Calculated properties

(11-20) ferroelectric LiNbO<sub>3</sub> surface (space group R3c, rhombohedral), 5.1 Å film; r²SCAN; calculated energy gap 4.01 eV; vs observed: bulk LiNbO3 (R3c): optical gap = 3.7 eV (single crystal)
Zn<sub>8</sub>S<sub>4</sub>Se<sub>3</sub>Te (space group Pm, monoclinic); GGA-PBEsol; conduction-band effective mass 0.12 m0
Ti4Ru5Ni (space group P4/mmm), Fe substituting for Ru (next to 4 Ni, 6 Ru and 4 Ti), 20% Fe; GGA-PBEsol; density of electronic states g(E) within roughly 0.4 eV on either side of the Fermi level 0.639 states/eV per atom; spin polarization near E<sub>F</sub> -30.82 %; net spin magnetic moment per cell 2.669 μ_B; max. atomic spin moment m<sub>s</sub> 2.177 μ_B
orthorhombic calcium indium gold nitride Ca4InAuN2 (space group Amm2); WC; volume per atom 20.3 Å³/atom
Ga<sub>4</sub>AlSb<sub>5</sub> (gallium aluminum antimonide) (space group Imm2, orthorhombic), (100) facet, 6.6 Å film; GGA-PBE; electron affinity 4.53 eV
Mg<sub>3</sub>As<sub>2</sub> (magnesium arsenide) (space group Pn-3m, cubic); GGA-PBEsol; direction-averaged hole mass m<sub>h</sub> (harmonic mean) 0.491 m0; maximum phonon frequency at Γ (simulation cell) 355.8 cm-1
Ge<sub>3</sub>SnSi<sub>2</sub>N<sub>8</sub> (space group R-3m, rhombohedral); PBE+D3(BJ); conduction-band effective mass 0.33 m0
InGa<sub>4</sub>Al<sub>2</sub>Sb<sub>7</sub> (indium gallium aluminum antimonide) (space group P1, triclinic), Ge-on-Al substitution (site 2 of 2), 1 in 4; GGA-PBEsol (remark: doubtful: it includes the strain energy of another functional's geometry); substitution energy 0.86 eV